DFT results

## monoclinic TiPt3S3TeSe4 (Cm, no. 8)
vdW-DF results
remark: doubtful: it includes the strain energy of another functional's geometry
mixing enthalpy with respect to Cm TiPt3S3Se5 and Cm TiPt3S3Te5: -2.682 meV atom⁻¹